First-principles data

| Formula | Space group | Functional | Result |
|---|---|---|---|
| RbCeMnSe3 | Cmcm | r2SCAN+rVV10 | elastic constant (C44) 1.2 GPa; elastic constant (C55) 24.2 GPa; elastic constant (C66) 17.3 GPa |
| Bi2SbSe4 | C2/m | r2SCAN+rVV10 | elastic constant (C11) 54.2 GPa; elastic constant (C12) 32.4 GPa; elastic constant (C13) 35.8 GPa; elastic constant (C22) 65.0 GPa; elastic constant (C23) 31.0 GPa; elastic constant (C33) 53.6 GPa |